Calculated properties

Q: What does HISS give for Mo1 Ni2 Ru1 (space group I4/mmm)?
A: The volume per atom is 12.1 Å^3/atom.

Task: estimate the GFN1-xTB (tight binding) result for In3Al2P3As2 (space group R3m) (at 1.5 GPa).
Answer: volume per atom 23.9 Å^3/atom